monoclinic boron carbide (Cc)
functional: derived from diffusion Monte Carlo on cohesion (with LDA's fixed nodes) and from the RPA on formation and cohesion (on r²SCAN's orbitals)
shortfall of the RPA's cohesive energy: 0.45 eV per atom

orthorhombic Ca₂SBr₂ (Pnma)
functional: derived from diffusion Monte Carlo on cohesion (with LDA's fixed nodes) and from the RPA on formation and cohesion (on r²SCAN's orbitals)
shortfall of the RPA's cohesive energy: 0.28 eV per atom

hexagonal B₃O₃N (P6₃/mmc)
functional: derived from diffusion Monte Carlo on cohesion (with LDA's fixed nodes) and from the RPA on formation and cohesion (on r²SCAN's orbitals)
shortfall of the RPA's cohesive energy: 0.36 eV per atom

orthorhombic calcium iodide (Pbcn)
functional: derived from diffusion Monte Carlo on cohesion (with LDA's fixed nodes) and from the RPA on formation and cohesion (on r²SCAN's orbitals)
shortfall of the RPA's cohesive energy: 0.26 eV per atom

hexagonal lithium chloride (P6₃/mmc)
functional: derived from diffusion Monte Carlo on cohesion (with LDA's fixed nodes) and from the RPA on formation and cohesion (on r²SCAN's orbitals)
shortfall of the RPA's cohesive energy: 0.19 eV per atom

hexagonal magnesium boron nitride
functional: derived from diffusion Monte Carlo on cohesion (with LDA's fixed nodes) and from the RPA on formation and cohesion (on r²SCAN's orbitals)
shortfall of the RPA's cohesive energy: 0.21 eV per atom

MgB2C6 (P21/c)
functional: derived from diffusion Monte Carlo on cohesion (with LDA's fixed nodes) and from the RPA on formation and cohesion (on r²SCAN's orbitals)
shortfall of the RPA's cohesive energy: 0.44 eV per atom

gamma-Be₂(BO₃)F
functional: derived from diffusion Monte Carlo on cohesion (with LDA's fixed nodes) and from the RPA on formation and cohesion (on r²SCAN's orbitals)
shortfall of the RPA's cohesive energy: 0.29 eV per atom

NiAs-type magnesium telluride (P6₃/mmc)
functional: derived from diffusion Monte Carlo on cohesion (with LDA's fixed nodes) and from the RPA on formation and cohesion (on r²SCAN's orbitals)
shortfall of the RPA's cohesive energy: 0.15 eV per atom

monoclinic B₃N₃I₂ (Cm)
functional: derived from diffusion Monte Carlo on cohesion (with LDA's fixed nodes) and from the RPA on formation and cohesion (on r²SCAN's orbitals)
shortfall of the RPA's cohesive energy: 0.29 eV per atom

BaAl2O(BO3)2 (R32)
functional: derived from diffusion Monte Carlo on cohesion (with LDA's fixed nodes) and from the RPA on formation and cohesion (on r²SCAN's orbitals)
shortfall of the RPA's cohesive energy: 0.28 eV per atom

trigonal silica (P3₁21)
functional: derived from diffusion Monte Carlo on cohesion (with LDA's fixed nodes) and from the RPA on formation and cohesion (on r²SCAN's orbitals)
shortfall of the RPA's cohesive energy: 0.34 eV per atom

anti-K2NiF4-type Ca₄Sb₂O
functional: derived from diffusion Monte Carlo on cohesion (with LDA's fixed nodes) and from the RPA on formation and cohesion (on r²SCAN's orbitals)
shortfall of the RPA's cohesive energy: 0.18 eV per atom

tetragonal antimony phosphate (P4/nmm)
functional: derived from diffusion Monte Carlo on cohesion (with LDA's fixed nodes) and from the RPA on formation and cohesion (on r²SCAN's orbitals)
shortfall of the RPA's cohesive energy: 0.25 eV per atom

β-Mg3As2 (P-3m1)
functional: derived from diffusion Monte Carlo on cohesion (with LDA's fixed nodes) and from the RPA on formation and cohesion (on r²SCAN's orbitals)
shortfall of the RPA's cohesive energy: 0.12 eV per atom

cubic strontium carbide (Pa3̄)
functional: derived from diffusion Monte Carlo on cohesion (with LDA's fixed nodes) and from the RPA on formation and cohesion (on r²SCAN's orbitals)
shortfall of the RPA's cohesive energy: 0.30 eV per atom

r-boron monosulfide (R3̄m)
functional: derived from diffusion Monte Carlo on cohesion (with LDA's fixed nodes) and from the RPA on formation and cohesion (on r²SCAN's orbitals)
shortfall of the RPA's cohesive energy: 0.30 eV per atom

rhombohedral silicon pyrophosphate (R3̄)
functional: derived from diffusion Monte Carlo on cohesion (with LDA's fixed nodes) and from the RPA on formation and cohesion (on r²SCAN's orbitals)
shortfall of the RPA's cohesive energy: 0.31 eV per atom

NaCl-type calcium telluride
functional: derived from diffusion Monte Carlo on cohesion (with LDA's fixed nodes) and from the RPA on formation and cohesion (on r²SCAN's orbitals)
shortfall of the RPA's cohesive energy: 0.28 eV per atom

hexagonal sodium iodide (P6₃/mmc)
functional: derived from diffusion Monte Carlo on cohesion (with LDA's fixed nodes) and from the RPA on formation and cohesion (on r²SCAN's orbitals)
shortfall of the RPA's cohesive energy: 0.09 eV per atom

orthorhombic B₂As (Fddd)
functional: derived from diffusion Monte Carlo on cohesion (with LDA's fixed nodes) and from the RPA on formation and cohesion (on r²SCAN's orbitals)
shortfall of the RPA's cohesive energy: 0.32 eV per atom

orthorhombic LiAl(CN₂)₂ (Pbcn)
functional: derived from diffusion Monte Carlo on cohesion (with LDA's fixed nodes) and from the RPA on formation and cohesion (on r²SCAN's orbitals)
shortfall of the RPA's cohesive energy: 0.31 eV per atom

monoclinic silicon disulfide (P2₁/c)
functional: derived from diffusion Monte Carlo on cohesion (with LDA's fixed nodes) and from the RPA on formation and cohesion (on r²SCAN's orbitals)
shortfall of the RPA's cohesive energy: 0.20 eV per atom

Ca2MgO3 (P-3m1)
functional: derived from diffusion Monte Carlo on cohesion (with LDA's fixed nodes) and from the RPA on formation and cohesion (on r²SCAN's orbitals)
shortfall of the RPA's cohesive energy: 0.21 eV per atom